Simulation summary

According to HSE06 hybrid DFT, C_Si near the 4H-SiC(1-100)/SiO2 interface (5.8 Å deep in the a-SiO2 layer measured from interface 1, bonded to 4 O) (remark: one site in one model; includes a wider rearrangement of the stack; not converged with the cell's size; its depth differs with its charge; this method missed its lab check) has an effective correlation energy U_eff at charge state 0 of 4.11 eV. At the HSE06 hybrid DFT level, nitrogen on the oxygen site near the interface of a-Al2O3 on a-InGaZnO4 (d = 1.8 Å from interface 2 into a-InGaZnO4, first shell 2 In / 2 Zn) (remark: one site in one model; this method missed its lab check) shows an effective correlation energy U_eff at charge state 0 of 0.00 eV. According to TASK, nitrogen vacancy near the HfO2/GaN(0001) interface (GaN side of interface 1, the Ga-face (0001) of GaN facing HfO2, 4.1 Å in, 4 Ga neighbours) (remark: one site in one model; the same calculation in HSE06 missed its lab check) has an effective correlation energy U_eff at charge state +2 of -0.23 eV, an effective correlation energy U_eff at charge state +1 of 2.66 eV and an effective correlation energy U_eff at charge state 0 of -0.02 eV. According to r2SCAN meta-GGA, interstitial H near the interface of orthorhombic HfO2(100) on amorphous SiO2 (3.5 Å into the orthorhombic HfO2 from interface 1, bonded to 1 O at charge +1, bonded to 3 Hf at charge -1) (remark: one site in one model; the H stays a proton, with its electrons on the stack's own atoms; the same calculation in HSE06 missed its lab check) has an effective correlation energy U_eff at charge state 0 of -2.90 eV. According to TASK, interstitial O near the interface of amorphous Al2O3 on amorphous SiO2 (2.0 Å into the amorphous Al2O3 from interface 1, bonded to 3 Al at charge +2, bonded to 4 Al at charge -2) (remark: one site in one model; includes a wider rearrangement of the stack; the defect moves or rebonds away from this site; not converged with the cell's size; the same calculation in HSE06 missed its lab check) has an effective correlation energy U_eff at charge state +1 of 2.03 eV and an effective correlation energy U_eff at charge state 0 of -0.06 eV. According to r2SCAN meta-GGA, indium on the hafnium site near the interface of a-HfO2 on a-InGaZn4O7 (2.0 Å deep in the a-HfO2 layer measured from interface 2, bonded to 8 O) (remark: one site in one model; includes a wider rearrangement of the stack; involves a charge at which the stack's own anions bond to each other; not converged with the cell's size; the same calculation in HSE06 missed its lab check) has an effective correlation energy U_eff at charge state 0 of 0.55 eV. According to TASK, interstitial O near the interface of amorphous HfO2 on amorphous Al2O3 (1.7 Å into the amorphous Al2O3 from interface 1, bonded to 2 Al + 1 Hf at charge +2, bonded to 3 Al at charge -2) (remark: one site in one model; the defect moves or rebonds away from this site; its depth differs with its charge; the same calculation in HSE06 missed its lab check) has an effective correlation energy U_eff at charge state +1 of 0.02 eV and an effective correlation energy U_eff at charge state 0 of 1.02 eV. According to HSE06 hybrid DFT, a single N-for-O substitution in an amorphous oxide with cation composition In:Ga:Zn = 5:1:6 (original O-site coordination: Ga, Zn and In at 1.82, 1.85 and 2.06 Å, respectively) (remark: a learned potential made the glass; not checked against measurements, and a related check on crystals missed; a single hole may be bound too weakly; one site in one model) has an effective correlation energy U of -0.25 eV. At the HSE06 hybrid DFT level, gallium on the hafnium site near the interface of a-HfO2 on a-InGa3Zn2O8 (5.8 Å deep in the a-HfO2 layer measured from interface 2, bonded to 7 O) (remark: one site in one model; includes a wider rearrangement of the stack; involves a charge at which the stack's own anions bond to each other; this method missed its lab check) shows an effective correlation energy U_eff at charge state 0 of -1.52 eV. At the r2SCAN meta-GGA level, amorphous gallium zinc oxide (Ga:Zn = 2:1 in atomic ratio) with interstitial oxygen (at a site where it rests at charge 0 as a peroxide ion, with O bonded to Ga at 1.90 Å, and O bonded to Zn at 2.05 Å, Zn at 2.08 Å, Ga at 2.19 Å) (remark: a learned potential made the glass; not checked against measurements, and a related check on crystals missed; a single hole may be bound too weakly; one site in one model; includes a lasting rearrangement of the glass) shows an effective correlation energy U of -0.06 eV. According to r2SCAN meta-GGA, an Al vacancy near the interface of SiO2 on polar Al0.25Ga0.75N surfaces (IF 1, metal-face (0001) Al0.25Ga0.75N against SiO2, depth 5.8 Å in Al0.25Ga0.75N, NN: 4 N) (remark: one site in one model; not converged with the cell's size; an unsure charge correction; the same calculation in HSE06 missed its lab check) has an effective correlation energy U_eff at charge state -2 of 0.40 eV. According to TASK, a W vacancy (V_W) close to the interface between amorphous HfO2 and the underlying monolayer WSe2 (3.2 Å into the 2D WSe2 monolayer from interface 1, 6 Se nearest neighbours) (remark: one site in one model; the carrier is trapped on other atoms nearby; not converged with the cell's size; the same calculation in HSE06 missed its lab check) has an effective correlation energy U_eff at charge state -2 of 0.41 eV. At the HISS level, interstitial O in non-crystalline In2O3 (at a site where it rests at charge 0 as a peroxide ion, with O bonded to In at 2.20 Å, In at 2.49 Å, In at 2.58 Å, In at 2.65 Å, and O bonded to In at 2.21 Å, In at 2.27 Å, In at 2.31 Å) (remark: a learned potential made the glass; not checked against measurements, and a related check on crystals missed; a single hole may be bound too weakly; one site in one model; a lower form of another sort isn't counted) shows an effective correlation energy U of -1.49 eV. According to r²SCAN+rVV10, a W vacancy near the interface of amorphous HfO2 on monolayer WS2 (3.1 Å into the monolayer WS2 from interface 2, at a site bonded to 6 S) (remark: one site in one model; the carrier is trapped on other atoms nearby; the same calculation in HSE06 missed its lab check) has an effective correlation energy U_eff at charge state -1 of 0.51 eV and an effective correlation energy U_eff at charge state -2 of 0.51 eV. According to HISS, a Si vacancy near the interface of HfSiO4 on Si(001) (8.6 Å into the Si from interface 1, the upper (001) face of Si against HfSiO4, at a site bonded to 4 Si) (remark: one site in one model; the defect moves or rebonds away from this site; not converged with the cell's size; the same calculation in HSE06 missed its lab check) has an effective correlation energy U_eff at charge state 0 of 0.34 eV and an effective correlation energy U_eff at charge state -1 of 0.59 eV. At the HSE06 hybrid DFT level, a Ga vacancy near the interface of pseudomorphic In0.5Ga0.5As on InP(001) (8.1 Å into the In0.5Ga0.5As from interface 1, at a site bonded to 4 As) (remark: one site in one model; the defect moves or rebonds away from this site; not converged with the cell's size; this method missed its lab check) shows an effective correlation energy U_eff at charge state +2 of -0.70 eV and an effective correlation energy U_eff at charge state +1 of 1.49 eV.